First-principles data

bare W(110) versus amorphous SiO2 with 4.1 OH per nm², initial uptake of bis(cyclopentadienyl)dimethylhafnium after the inhibitor acetylacetone (enol) (100 Pa; a layer with a one-molecule gap in each cell wherever it stays), precursor at 10 Pa / transition-state theory on r2SCAN+rVV10 (no better than guessing on published processes) (remark: this method missed its lab check on sticking probabilities; first steps on ideal surfaces, not a film's selectivity; one patch of a glass that a learned potential made; the limits are for a further step that takes 1 s or no time; the slab has a lower form; this approach missed its lab check on selectivity; uptake on W(110) is rough) / lower limit of the common logarithm of the W(110)-to-SiO2 uptake-rate ratio at 250 °C: -10.2 / lower limit of the common logarithm of the W(110)-to-SiO2 uptake-rate ratio at 350 °C: -11.5 / upper limit of log10 of the uptake rate on W(110) over that on SiO2 at 250 °C: 0.0 / upper limit of log10 of the uptake rate on W(110) over that on SiO2 at 350 °C: 0.3